First-principles data

optB88-vdW gives GaAl3P3Sb [Cm] (remark: doubtful: it includes the strain energy of another functional's geometry) a formation energy of -0.47 eV/atom.
r2SCAN+SOC gives Sr2Sc [R-3m] a formation energy of 0.36 eV/atom.